An ordered monolayer of the thiol C11H25NS (R-SH → RS* + ½ H2, R = 11-aminoundecyl) on bare Al(111) surface (4.84 molecules per nm², 1 per cell) was studied in optB88-vdW on rev-vdW-DF2 geometries (remark: this kind of calculation missed its lab check; such changes were mostly too negative; noisy by about 0.05 eV; a thicker slab binds a little more weakly), where its work function change upon coating equals -1.25 eV.